First-principles data

[HSE] AgCuMgSiTe4 (I-4): calculated minimum direct energy gap = 1.51 eV
[r2SCAN+rVV10] Ba₃PtO₄ (#127): calculated band gap = 0.2 eV
[r2SCAN+rVV10] CoSbSe (#10): magnetization M = 0.1 μB per atom
[r²SCAN] Ca₅Ni₂Sb (#140), Fᵢ center: F–host binding energy for a single guest atom = 6.13 eV, ΔV_rel(F_i) = -5.7 Å3, net spin moment change of the simulation cell after inserting one fluorine atom = 0.10 μ_B